Simulation summary

compound  space group  system  method  remark  result
ZnInGaO4  R3m, no. 160  chromium incorporated on the gallium sublattice, ordered structure, charge state +1, 2 unpaired electrons, phonon-carrier scattering neglected, defect concentration 1×10²⁰ cm⁻³, directionally averaged  PBEsol (partly with r²SCAN force constants) + T-matrix and Boltzmann transport  the same calculation in r2SCAN missed its lab check on dopants that give free carriers; the defect's scattering is probably a little low; leaves out scattering by the defect's spin or reorientation; the real, disordered material conducts heat much less well  κ_lat at 300 K with boundary scattering (L = 20 nm) 5.21 W/(m·K); κ_lat at 300 K with boundary scattering (L = 100 nm) 9.32 W/(m·K); κ_lat at 300 K with boundary scattering (L = 1000 nm) 15.9 W/(m·K)
gaseous IrMeCl3  -  name: trichloro(methyl)iridium  ωB97X-D3(BJ)  -  zero point energy (ZPE) 1.108 eV; minimum harmonic frequency ω_min 70 cm⁻¹; maximum harmonic vibrational wavenumber 3199 cm⁻¹
TiN(111) fully covered by F atoms sitting where the next N layer would be  -  bis(cyclopentadienyl)ruthenium adsorbed, 0.93 nm² periodic slab model  RPBE//r²SCAN+rVV10  not checked against measurements  non-dissociative adsorption energy (negative if bound) 0.22 eV
carbon-doped oxide (SiCOH) with one CH3 for every three Si (amorphous Si30C10O55H30 model)  -  reaction Si-CH3 + HCl → Si-Cl + CH4 of one molecule with one Si-CH3 bond, cleavage product of one typical scissile bond (1.83 Å), from attack at Si bearing 3 O and 1 C, leaving-group C attached to 3 H and 1 Si at 109°, 111° and 112° to the original bond  r²SCAN+rVV10  the glass is a bond-switching model  r(Si_attacked–Cl_molecule) 2.03 Å
gaseous GaF2⁻  -  singlet, anion of: gallium difluoride  ωB97X-D3(BJ)  -  ω_1 (harmonic, 3 modes in ascending order) 209 cm⁻¹; ω_2 (harmonic, 3 modes in ascending order) 472 cm⁻¹; ω_3 (harmonic, 3 modes in ascending order) 495 cm⁻¹
OH-terminated amorphous Al2O3 (7.2 OH nm⁻²)  -  Mo(CO)6 adsorbed on a full inhibitor layer of ethanethiol (bound by EtSH + OH* → C2H5S* + H2O; 4.5 per nm²), 1.11 nm² periodic slab model  transition-state theory on optB88-vdW//r²SCAN+rVV10  not checked against measurements; one patch of a glass that a learned potential made; the slab has a lower form; with estimated vibrations  molecular desorption activation energy from the local Arrhenius slope at 250 °C 0.49 eV; 150 °C rate constant for desorption as the intact molecule, as log10(k/s⁻¹) 10.6; 250 °C rate constant for desorption as the intact molecule, as log10(k/s⁻¹) 11.7; 350 °C rate constant for desorption as the intact molecule, as log10(k/s⁻¹) 12.4
formation of [Ru(CH3S)(H2O)5]²⁺ from [Ru(H2O)6]³⁺ and CH3S⁻ in aqueous solution with release of H2O  -  ligand, in any protonation state: methanethiolate  ωB97M-V/C-PCM//B3LYP-D4 with no outer waters  the same calculation in ωB97M-V/SMD missed its lab check  log10 of the association constant at 25 °C 39.9
adsorbate-free W(110)  -  C atom (bonded to H and 2 C, and to 2 W of the surface; C-C 1.48 to 1.52 Å, C-surface W 2.29 to 2.49 Å) of intact adsorbed RuCp2, adsorbed at a surface density of 0.88 × 10¹⁴ per cm²  RPBE ΔSCF on r²SCAN+rVV10 geometries  its lab check passed, but had no case like this; partly dissociated, with a bond stretched by over 18%  C 1s binding energy (referenced to the Fermi level, calibrated to one measured line) 284.91 eV
amorphous In-Ga-Zn-O (In:Ga:Zn = 3:1:1)  -  O vacancy holding one H (charge +1)  r2SCAN  not checked against measurements; a learned potential made the glass; without the cell's charged background, about 0.2 eV higher per unit of positive charge; with the core hole its sign may differ; some sites include a lasting rearrangement of the glass  defect-induced change in the average initial-state 1s binding energy of the same oxygen atoms within 4 Å of the defect (mean across 12 sites) 0.11 eV; initial-state ΔE_B(O 1s) (mean for the defect's O neighbors within 4 Å, referenced to the same atoms in the defect-free cell, lowest of 12 sites) -0.04 eV; ΔBE(O 1s) (initial state, with defect minus without for the same atoms, mean over O at r ≤ 4 Å from the defect, max over 12 sites) 0.20 eV
an isolated pair of neutral Ge and Y atoms  -  lowest electronic state found, classical scattering by the repulsive part of the potential, by centre-of-mass energy  scalar-relativistic CCSD(T)  not checked against measurements; less sure, as one determinant describes the pair poorly  transport cross section at 100 eV 4.44 Å²; transport cross section at 300 eV 2.69 Å²; transport cross section at 1000 eV 1.44 Å²; transport cross section at 3000 eV 0.767 Å²
the 180° domain wall on (100) in polar orthorhombic (Pca21) HfO2  -  with the tetragonal pattern kept and the polar layers shifted by half a cell  r²SCAN+rVV10  -  average length of the bonds formed by Hf within a ferroelectric domain 2.143 Å; Hf mean bond length (domain wall) 2.155 Å; Hf mean bond length (moving domain wall, transition state) 2.157 Å
antipolar orthorhombic (Pbca) ZrO2 with Ti on 6.25% of the cation sites  -  clamped to the polar phase's (001) plane at +3% biaxial strain, in its own lowest orientation, one quasi-random Zr30Ti2O64 cell  LDA  not checked against measurements  energy difference from the polar Pca2_1 film, E − E_film(Pca2_1) -16.5 meV per formula unit